Calculated properties

A (111) slab of cubic LiLa3 (space group No. 221) was studied in DFT (PBE), where its surface energy σ equals 0.7 J/m^2.
tetragonal ThNiPN (space group No. 129) was studied in DFT (r2SCAN), where its net spin moment equals 0.0 Bohr magnetons per atom.
orthorhombic KBaBN2 (space group No. 63) was studied in DFT (r2SCAN), where its net spin moment equals 0.0 Bohr magnetons per atom.
Within r2SCAN, magnesium-doped GaP with a dopant concentration of 10^17.35 cm⁻³, grown at 1000 °C and anion share 0.94 is found to have a log10 of the hole concentration in cm⁻³ of 17.31, an acceptor ionization energy of 0.0392 eV and a chemical potential excess over saturation of -0.405 eV.
hexagonal NaF (sodium fluoride) (space group No. 194) was studied in DFT (r2SCAN), where its heat of formation equals -2.9 eV per atom. Experimentally, NaF (Fm-3m) has a formation enthalpy of -136 kcal/mol (from solid metal and gaseous halogen).
Within PBE, the B-type CoSi2 contact to 3 × 10²⁰ cm⁻³ doped Si with 2/3 monolayer of Al in atomic plane 0 is found to have a work of separation (WoS) of 3.20 J/m^2, a penetration of E_F into the bands of the slab of 0.00 eV, a log₁₀ ρ_c (n-type) of -9.15 Ω cm² and a log10 of the p-type specific contact resistivity of -8.85 Ω cm².
tetragonal Zn2GeSe4 (space group No. 82) was studied in r2SCAN+rVV10, where its decomposition energy (negative if stable) equals 7 meV per atom.
monoclinic Li5O2(OH) (space group No. 11) (ion: Li, by: vacancy) was studied in the learned potential PET-MAD (on structures that it relaxed and DFT didn't), where its E_m for Li vacancy migration (ML potential) equals 0.35 eV and its ML-potential V_Li diffusion barrier E_mig for transport in all three directions equals 0.92 eV.
A (110) slab of orthorhombic Li5Pt2 (space group No. 65) was studied in DFT (PBE) (remark: perhaps lowered by a distortion), where its surface energy σ equals 0.6 J/m^2.
Within r2SCAN+rVV10, EuGe2-type barium disilicide (non-spin-polarized) is found to have a mass per unit volume of 4.25 g/cm3, a cohesive energy (E_coh) of 4.41 eV per atom and a D(E_F) of 0.28 per eV per atom. When BaSi2 (high-pressure form, EuGe2 type, P-3m1) is measured, the density is 4.26 g/cm³.
kyanite-type Al2GeO5 was studied in hybrid DFT (HSE06), where its computed minimum direct band gap equals 6.12 eV.
Within DFT (PBEsol), orthorhombic Th2ZrRh3Sn3 (space group No. 38) is found to have a net spin moment of 0.0 Bohr magnetons per atom.